Q: What does HISS give for an arsenic substitutional on oxygen in monoclinic zirconium oxide (P2$_{1}$/c, monoclinic) (on the O site with 3 Zr neighbours at a mean 2.09 Å, net spin 1 μB at charge +2 and 0 μB at charge +1) (remark: it has rearranged away from the named sites; one charge is never the lowest (negative U); this method missed its lab check)?
A: The (2+/+) level relative to the valence band maximum is 3.28 eV and the (2+/+) level's depth below the conduction band minimum is 2.85 eV.

Task: estimate the DD-r²SCAN result for a sulfur substitutional on nitrogen paired with interstitial hydrogen in gallium mononitride (net spin 0 μB at charge +2 and 1 μB at charge +1) (remark: one charge is never the lowest (negative U); the pair isn't bound at some charges).
Answer: (2+/+) level relative to the valence band maximum 3.13 eV and (2+/+) level's depth below the conduction band minimum 0.56 eV

Task: estimate the DD-RSH-CAM result for interstitial nitrogen in indium monophosphide (remark: a lower state may be missing; this method missed its lab check).
Answer: (+/0) level relative to the valence band maximum 0.52 eV

Task: estimate the DD-r²SCAN result for a scandium substitutional on aluminum paired with an aluminum vacancy in aluminium nitride (net spin 2 μB at charge -1 and 1 μB at charge -2).
Answer: (-/2-) level relative to the valence band maximum 2.96 eV and (-/2-) level's depth below the conduction band minimum 3.69 eV

Task: estimate the HSE06 result for an arsenic substitutional on silicon paired with a carbon substitutional on oxygen in α-quartz silicon(IV) oxide (net spin 2 μB at charge +3 and 1 μB at charge +2, in a metastable form at charge +2) (remark: it has rearranged away from the named sites; one charge is never the lowest (negative U); the same atoms are lower as another defect; the spin is unsure; the pair isn't bound at some charges; an unsure charge correction).
Answer: (3+/2+) level relative to the valence band maximum 0.87 eV and (3+/2+) level's depth below the conduction band minimum 6.95 eV

Q: What does r2SCAN give for N on O's site next to a vacancy of O in monoclinic HfO2 (P21/c) (on the O site with 4 Hf neighbours at a mean 2.20 Å and the O site with 4 Hf neighbours at a mean 2.20 Å, net spin 1 μB at charge 0 and 0 μB at charge -1, in a metastable form at charge 0) (remark: this method missed its lab check)?
A: The (0/-) level relative to the valence band maximum is 3.24 eV and the (0/-) level's depth below the conduction band minimum is 1.35 eV.

Q: What does r2SCAN give for interstitial Mo in amorphous ZrSiO$_{4}$ (mean over cells' lowest sites) (remark: not checked against measurements; a learned potential made the glass)?
A: The (5+/4+) level relative to the valence band maximum is 1.62 eV, the (4+/3+) level relative to the valence band maximum is 2.02 eV, the (3+/2+) level relative to the valence band maximum is 2.08 eV, the (2+/+) level relative to the valence band maximum is 3.22 eV and the (+/0) level relative to the valence band maximum is 3.40 eV.

Task: estimate the HSE06 result for an arsenic-on-gallium antisite paired with a boron substitutional on gallium in gallium monoarsenide (in its lowest form at each charge).
Answer: (+/0) level relative to the valence band maximum 0.74 eV, pressure coefficient of the energy separation from the VBM up to the (+1/0) level 8 meV/GPa and linear pressure coefficient of E$_{CBM}$ − ε(+1/0) 109 meV/GPa